Q: What does a learned potential, harmonic, on a structure that the potential relaxed and DFT didn't give for F7GeRb3 in #127 (element: Rb)?
A: The lowest optical phonon at Γ (negative if imaginary) by a learned potential is 44 cm⁻¹, the highest phonon at Γ without the LO shift by a learned potential is 644 cm⁻¹, the lowest phonon among the waves that double the cell (negative if imaginary) by a learned potential is -31 cm⁻¹, the most imaginary phonon (negative, or 0 if there is none) by a learned potential is -31 cm⁻¹ and the top of the phonon spectrum by a learned potential is 662 cm⁻¹.

Q: What does DFT (r2SCAN) give for Li2NbSbO6 in C2?
A: The density is 4.58 g/cm³, the energy above competing phases is 80 meV/atom and the cohesive energy is 5.16 eV/atom.

Q: What does r2SCAN+rVV10 with independent particles and G0W0's gap give for BrF6In2Ta in #147?
A: The electronic permittivity by independent particles is 3.31.

Q: What does a thermal average over PBEsol's bands (fitted to HSE06's, with spin-orbit coupling) give for A-lanthanum(III) oxide (carriers: both)?
A: The holes' conductivity mass on HSE06's bands is 2.450 mₑ.

Q: What does r2SCAN+rVV10 give for AsCuSe4Zn in #82?
A: The volume is 22.6 Å³/atom.

Task: estimate the PBEsol, quasi-harmonic to first order result for C7Ge2Nb6Zr3 in #166.
Answer: mean linear thermal expansion at 300 K by PBEsol 6.4 10⁻⁶/K, mean linear thermal expansion from 300 to 1000 K by PBEsol 7.3 10⁻⁶/K, mean Grüneisen parameter at 300 K by PBEsol 1.72, thermal pressure coefficient at 300 K by PBEsol 4.35 MPa/K, thermal expansion along a at 300 K by PBEsol 3.6 10⁻⁶/K and thermal expansion along b at 300 K by PBEsol 3.6 10⁻⁶/K

Task: estimate the Boltzmann equation in r2SCAN+rVV10 result for Ac2Br5Cl in Amm2 (temperature: 300).
Answer: mean lattice thermal conductivity in r2SCAN with dispersion forces at 300 K 1.28 W/(m K)

Task: estimate the r2SCAN, for the best-conducting or the mean polarisation result for cubic nickel diarsenide.
Answer: energy of the lowest plasmon for the best-conducting or the mean polarisation 20.65 eV